DFT results

r²SCAN gives the Zr-H pair (Zr_{Y}–H_{i}) in cubic Y2O3 (space group Ia-3, no. 206) (charge 0, C1 symmetry, atom: the defect's H, with 4 Y and 6 O as neighbours) an on-site force constant along the stiffest axis (all other atoms fixed) of 4.97 eV/Å², a middle eigenvalue of the on-site force-constant matrix with all other atoms held fixed of 4.46 eV/Å², an on-site force constant along the softest direction (all other atoms fixed) of 3.10 eV/Å² and a harmonic zero-point energy difference (H minus D) of 57 meV.
r²SCAN gives H in an interstitial position (H_{i}) in cubic GaP (charge +1, C3v symmetry, atom: the defect's H, with 1 P and 1 Ga as neighbours) an on-site force constant along the stiffest axis (all other atoms fixed) of 20.5 eV/Å², a middle eigenvalue of the on-site force-constant matrix with all other atoms held fixed of 0.47 eV/Å², an on-site force constant along the softest direction (all other atoms fixed) of 0.46 eV/Å² and a harmonic zero-point energy difference (H minus D) of 54 meV.